Relaxed structures from a DFT study of interstitial C next to interstitial O in SiC (P63mc); 4H polytype

They can include metastable forms, forms that only their symmetry keeps from distorting, and reference structures, such as a clean host or a free molecule. Many lattices were held, and may come from another functional. Learned potentials proposed many of the starting structures, and made any amorphous part.

A supercell with the defect (49 C, 1 O and 48 Si atoms, charge -2), relaxed in r2SCAN:
98
Lattice="9.2337 5.3311 0 -9.2337 5.3311 0 0 5.3311 10.0772" pbc="T T T"
Si 1.483 2.649 0.027
Si -2.982 5.215 0.029
Si -6.16 5.349 0.002
Si -0.061 10.625 0.012
Si -4.333 7.75 0.136
C -1.537 2.646 1.891
C 1.521 2.679 1.911
C -6.156 5.336 1.888
C -3.033 5.301 1.921
C 0.01 5.321 1.879
C 3.087 5.338 1.891
C 6.155 5.323 1.885
C -1.529 7.984 1.892
C 1.542 8.002 1.885
C 4.62 8.001 1.885
C -0.022 10.648 1.905
C -4.541 7.97 1.968
Si 0 1.769 2.528
Si -4.607 4.45 2.511
Si -1.513 4.417 2.539
Si 1.543 4.446 2.515
Si 4.631 4.439 2.52
Si -6.15 7.121 2.484
Si 0.007 7.097 2.505
Si 3.085 7.115 2.525
Si 6.159 7.099 2.515
Si -1.544 9.761 2.533
Si 1.536 9.782 2.512
Si -3.03 7.076 2.576
C -1.528 4.431 4.429
C 1.54 4.455 4.408
C -6.155 7.132 4.383
C -3.062 7.098 4.449
C -0.013 7.099 4.382
C 3.081 7.122 4.409
C 6.165 7.103 4.397
C -4.614 9.779 4.411
C -1.546 9.769 4.424
C 1.536 9.788 4.391
C 4.62 9.797 4.39
C 0.001 12.436 4.42
Si 3.079 5.34 5.046
Si -7.692 8.011 5.032
Si -4.618 8.003 5.039
Si 1.512 8.005 4.999
Si 4.637 8.023 5.016
Si 0 10.662 5.046
Si 3.075 10.694 5.007
Si -3.073 5.324 5.056
Si 0.006 5.337 5.054
Si -1.533 7.994 5.055
Si 7.697 7.99 5.051
Si -3.084 10.669 5.061
C 1.442 8.028 6.819
C 4.686 8.084 6.84
C 0.003 5.352 6.927
C -4.624 8.006 6.926
C -1.558 8.004 6.93
C -6.159 10.647 6.905
C -3.096 10.682 6.935
C -0.008 10.675 6.932
C 3.063 10.719 6.858
C 6.159 10.679 6.941
C -1.53 13.332 6.934
C 1.531 13.348 6.916
Si 2.997 8.91 7.47
Si 6.161 8.898 7.545
Si 1.535 11.574 7.546
Si 4.598 11.557 7.547
Si -1.536 6.227 7.56
Si 1.574 6.279 7.608
Si -6.163 8.903 7.55
Si -3.091 8.903 7.558
Si -0.023 8.891 7.553
Si -4.677 11.636 7.625
Si -1.554 11.552 7.561
Si 0 14.242 7.553
O 3.156 7.281 8.368
C 2.68 9.265 9.272
C -6.165 8.892 9.45
C 1.498 11.642 9.445
C 1.414 6.141 9.491
C -1.572 6.185 9.455
C -3.065 8.819 9.454
C -0.082 8.852 9.451
C 6.192 8.864 9.457
C -4.456 11.347 9.515
C -1.519 11.526 9.46
C 4.612 11.571 9.451
C -0.019 14.208 9.453
C 3.286 7.971 9.615
Si -1.562 7.945 10.07
Si -4.621 8.008 10.066
Si 0.022 10.638 10.056
Si 6.128 10.642 10.071
Si 3.027 10.786 10.075
Si -1.51 13.3 10.072
Si 1.521 13.37 10.066

A supercell with the defect (49 C, 1 O and 48 Si atoms, charge -2), relaxed in HSE06:
98
Lattice="9.2337 5.3311 0 -9.2337 5.3311 0 0 5.3311 10.0772" pbc="T T T"
Si 1.481 2.649 0.024
Si -2.98 5.215 0.029
Si -0.062 10.625 0.012
Si -4.332 7.75 0.136
C -1.538 2.646 1.892
C 1.52 2.68 1.91
C -6.156 5.337 1.887
C -3.033 5.302 1.921
C 0.01 5.321 1.879
C 3.087 5.338 1.892
C 6.155 5.323 1.886
C -1.529 7.984 1.892
C 1.543 8.002 1.885
C 4.619 8.001 1.885
C -0.022 10.649 1.905
C -4.539 7.971 1.969
Si -0.001 1.769 2.528
Si -1.512 4.417 2.539
Si 1.543 4.446 2.515
Si 4.631 4.439 2.521
Si -4.607 4.451 2.51
Si -6.15 7.122 2.48
Si 0.008 7.097 2.504
Si 3.085 7.115 2.525
Si 6.158 7.1 2.515
Si -1.544 9.761 2.534
Si 1.536 9.783 2.511
Si -3.029 7.076 2.577
C -1.527 4.432 4.429
C 1.541 4.455 4.408
C -6.156 7.132 4.381
C -3.062 7.098 4.45
C -0.014 7.099 4.382
C 3.081 7.122 4.409
C 6.164 7.104 4.399
C -4.614 9.779 4.412
C -1.546 9.769 4.425
C 1.536 9.788 4.391
C 4.62 9.797 4.39
C 0.001 12.436 4.42
Si 3.079 5.34 5.047
Si -7.691 8.01 5.032
Si -4.619 8.002 5.038
Si 1.512 8.004 4.997
Si 4.636 8.023 5.017
Si 0 10.661 5.046
Si 3.075 10.694 5.006
Si -3.073 5.323 5.056
Si 0.006 5.337 5.054
Si -1.533 7.994 5.055
Si 7.697 7.99 5.051
Si -3.084 10.669 5.062
C 1.443 8.026 6.819
C 4.683 8.083 6.844
C 0.003 5.352 6.928
C -4.624 8.006 6.926
C -1.557 8.005 6.931
C -6.159 10.649 6.907
C -3.097 10.683 6.936
C -0.008 10.675 6.933
C 3.063 10.717 6.858
C 6.159 10.679 6.941
C -1.53 13.332 6.935
C 1.531 13.347 6.916
Si 2.996 8.908 7.47
Si 6.161 8.898 7.546
Si 1.537 11.573 7.546
Si 4.597 11.556 7.547
Si -1.536 6.228 7.56
Si 1.574 6.28 7.608
Si -6.163 8.904 7.551
Si -3.091 8.903 7.558
Si -0.022 8.891 7.554
Si -4.677 11.637 7.626
Si -1.555 11.552 7.561
Si 0 14.242 7.553
O 3.155 7.28 8.376
C 2.677 9.258 9.273
C 1.499 11.641 9.445
C 1.412 6.144 9.49
C -1.573 6.185 9.455
C -3.066 8.818 9.454
C -6.165 8.895 9.45
C -0.085 8.852 9.452
C 6.195 8.865 9.457
C -4.454 11.348 9.513
C -1.518 11.526 9.46
C 4.612 11.571 9.451
C -0.018 14.208 9.453
C 3.287 7.963 9.61
Si -1.564 7.945 10.07
Si -4.623 8.009 10.066
Si 0.024 10.636 10.055
Si 6.128 10.642 10.07
Si -6.161 10.69 10.076
Si 3.027 10.783 10.075
Si -1.509 13.3 10.071
Si 1.523 13.371 10.065

A supercell with the defect (49 C, 1 O and 48 Si atoms, charge -2), relaxed in PBEsol:
98
Lattice="9.2337 5.3311 0 -9.2337 5.3311 0 0 5.3311 10.0772" pbc="T T T"
Si 1.465 2.645 0.03
Si -2.974 5.211 0.033
Si 3.03 5.456 0.003
Si -0.066 10.621 0.017
Si -4.323 7.745 0.139
C -1.537 2.646 1.892
C 1.519 2.68 1.91
C -6.156 5.337 1.886
C -3.032 5.302 1.923
C 0.009 5.321 1.877
C 3.088 5.338 1.894
C 6.155 5.324 1.886
C -1.531 7.984 1.892
C 1.543 8.002 1.885
C 4.619 8.002 1.885
C -0.024 10.647 1.908
C -4.541 7.972 1.97
Si -0.001 1.768 2.53
Si -1.51 4.416 2.541
Si 1.542 4.446 2.515
Si 4.631 4.44 2.522
Si -4.608 4.451 2.508
Si -6.15 7.122 2.476
Si 0.007 7.096 2.502
Si 3.085 7.116 2.525
Si 6.157 7.1 2.514
Si -1.547 9.759 2.535
Si 1.536 9.782 2.51
Si -3.028 7.075 2.578
C -1.527 4.431 4.43
C 1.54 4.455 4.407
C -6.156 7.134 4.378
C -0.015 7.098 4.38
C 3.082 7.122 4.409
C 6.164 7.103 4.398
C -4.614 9.779 4.412
C -1.546 9.769 4.426
C 1.537 9.788 4.391
C 4.62 9.798 4.389
C 0.001 12.435 4.421
C -3.061 7.097 4.452
Si 3.079 5.34 5.046
Si -7.692 8.011 5.032
Si -4.618 8.003 5.038
Si 1.511 8.004 4.993
Si 4.636 8.023 5.015
Si 0 10.661 5.047
Si 3.075 10.697 5.002
Si -3.073 5.323 5.057
Si 0.006 5.338 5.053
Si -1.532 7.994 5.056
Si 7.697 7.989 5.052
Si -3.084 10.669 5.061
C 1.443 8.026 6.818
C 4.68 8.084 6.845
C 0.005 5.354 6.928
C -4.624 8.007 6.926
C -1.556 8.006 6.932
C -6.158 10.649 6.906
C -3.097 10.684 6.936
C -0.008 10.676 6.934
C 3.063 10.722 6.856
C 6.159 10.68 6.942
C -1.53 13.332 6.936
C 1.53 13.348 6.916
Si 2.997 8.917 7.456
Si 6.161 8.9 7.548
Si 1.536 11.574 7.547
Si 4.598 11.558 7.548
Si -1.535 6.229 7.561
Si 1.571 6.277 7.608
Si -6.163 8.904 7.552
Si -3.091 8.904 7.558
Si -0.021 8.893 7.553
Si -4.668 11.63 7.622
Si -1.554 11.553 7.562
Si 0 14.243 7.554
O 3.152 7.267 8.375
C 2.681 9.259 9.271
C -6.166 8.897 9.45
C 1.5 11.641 9.445
C 1.409 6.144 9.495
C -1.573 6.184 9.455
C -3.064 8.817 9.452
C -0.084 8.853 9.451
C 6.193 8.869 9.456
C -4.453 11.342 9.512
C -1.517 11.525 9.46
C 4.613 11.573 9.452
C -0.019 14.207 9.453
C 3.289 7.966 9.599
Si -1.565 7.94 10.072
Si -4.623 8.012 10.066
Si 0.027 10.637 10.056
Si 6.127 10.643 10.071
Si -6.16 10.691 10.075
Si -1.51 13.299 10.072
Si 1.523 13.372 10.066

A supercell with the defect (49 C, 1 O and 48 Si atoms, charge -2), relaxed in RPBE:
98
Lattice="9.2337 5.3311 0 -9.2337 5.3311 0 0 5.3311 10.0772" pbc="T T T"
Si 1.467 2.645 0.03
Si -2.973 5.211 0.033
Si 3.028 5.46 0.004
Si -0.067 10.622 0.017
Si -4.32 7.744 0.141
C -1.538 2.646 1.892
C 1.518 2.68 1.912
C -6.156 5.337 1.886
C -3.032 5.301 1.923
C 0.009 5.321 1.877
C 3.088 5.338 1.894
C 6.155 5.323 1.885
C -1.53 7.984 1.892
C 1.543 8.003 1.885
C 4.619 8.002 1.885
C -0.024 10.648 1.907
C -4.54 7.972 1.973
Si -0.002 1.768 2.531
Si -1.51 4.416 2.54
Si 1.542 4.446 2.515
Si 4.631 4.44 2.522
Si -4.608 4.451 2.508
Si -6.15 7.122 2.477
Si 0.007 7.096 2.502
Si 3.085 7.116 2.525
Si 6.157 7.1 2.514
Si -1.546 9.76 2.535
Si 1.536 9.783 2.511
Si -3.028 7.074 2.579
C -1.527 4.43 4.43
C 1.54 4.456 4.407
C -6.156 7.134 4.378
C -0.014 7.098 4.379
C 3.082 7.122 4.409
C 6.164 7.103 4.397
C -4.614 9.78 4.412
C -1.546 9.768 4.425
C 1.537 9.789 4.39
C 4.619 9.798 4.388
C 0.001 12.435 4.421
C -3.061 7.097 4.452
Si 3.079 5.34 5.045
Si -7.692 8.011 5.031
Si -4.618 8.003 5.038
Si 1.512 8.005 4.993
Si 4.637 8.023 5.013
Si 0 10.661 5.047
Si 3.076 10.697 5.002
Si -3.073 5.322 5.057
Si 0.006 5.337 5.052
Si -1.531 7.994 5.055
Si 7.696 7.989 5.052
Si -3.083 10.668 5.06
C 1.442 8.026 6.817
C 4.683 8.084 6.842
C 0.004 5.353 6.927
C -4.624 8.006 6.926
C -1.557 8.005 6.932
C -6.157 10.647 6.905
C -3.096 10.683 6.935
C -0.008 10.675 6.934
C 3.064 10.721 6.857
C 6.159 10.68 6.942
C -1.53 13.332 6.936
C 1.53 13.348 6.916
Si 2.997 8.916 7.46
Si 6.162 8.899 7.547
Si 1.536 11.574 7.547
Si 4.598 11.557 7.548
Si -1.535 6.228 7.561
Si 1.568 6.275 7.606
Si -6.163 8.903 7.551
Si -3.091 8.903 7.557
Si -0.021 8.892 7.554
Si -4.666 11.63 7.62
Si -1.553 11.552 7.562
Si 0 14.242 7.553
O 3.154 7.271 8.375
C 2.677 9.265 9.273
C -6.166 8.897 9.449
C 1.499 11.644 9.445
C 1.407 6.142 9.494
C -1.574 6.184 9.455
C -3.065 8.816 9.452
C -0.085 8.852 9.451
C 6.193 8.868 9.455
C -4.451 11.341 9.512
C -1.517 11.525 9.459
C 4.612 11.572 9.451
C -0.02 14.207 9.452
C 3.289 7.97 9.617
Si -1.565 7.941 10.072
Si -4.624 8.012 10.066
Si 0.027 10.636 10.055
Si 6.127 10.643 10.071
Si -6.161 10.691 10.075
Si -1.51 13.299 10.072
Si 1.523 13.374 10.066
